Calculated properties

According to DFT-r2SCAN, a potassium-for-rubidium substitution in vacancy-ordered double perovskite rubidium hexachloroplatinate(IV) (Fm-3m, no. 225) (substituted fraction x = 1/8) has a lattice parameter a of 9.963 Å, a mean distance between the dopant and its 12 nearest neighbours of 3.500 Å and a relative change in volume per atom of -0.682 %. According to DFT-r2SCAN, NiFe<sub>7</sub> (I4/mmm, #139) has a lattice parameter a of 4.027 Å and a c lattice constant of 11.48 Å. At the DFT-HSE06 level, MnAg<sub>3</sub>P<sub>2</sub>O<sub>8</sub> (P-1, #2) shows a lattice parameter a of 4.793 Å, a unit cell dimension b of 5.243 Å and a c lattice constant of 7.647 Å. According to r2SCAN+D3(BJ), substitutional phosphorus on the sulfur site (PS) in AlSCl (C2/m, #12) (1 in 12) has a lattice parameter a of 13.64 Å, a unit cell dimension b of 3.670 Å, a c lattice constant of 6.439 Å, a mean distance between the dopant and its 3 nearest neighbours of 2.331 Å and a relative change in volume per atom of 0.133 %.